First-principles data

Formula	Symmetry	Method	Remark	Excess enthalpy over a mechanical mixture of I4/mmm NbGa₃ and I4/mmm NbAl₃ [meV atom⁻¹]
NbAl₂Ga	I4̄m2, no. 119	DFT (r2SCAN)	doubtful: it includes the strain energy of another functional's geometry	6.509